First-principles data

a-InGaZnO₄ cooled at a rate of 3 × 10¹² K/s, O atom (bonded to 2 In and 1 Ga; 2.77 Å from the defect) at interstitial H (charge +1; as a hydroxyl; nearest metals Zn at 2.3 Å, Ga at 2.4 Å, Zn at 2.4 Å, In at 2.6 Å and Zn at 2.7 Å) by DFT (r2SCAN) (remark: not checked against measurements; a learned potential made the glass; without the cell's charged background, about 0.2 eV higher per unit of positive charge; with the core hole its sign may differ) => O 1s XPS binding energy shift (initial-state approximation) referenced to the mean of all O sites in the defect-free film -0.55 eV, defect-induced initial-state shift in the O 1s binding energy of the same atom -0.05 eV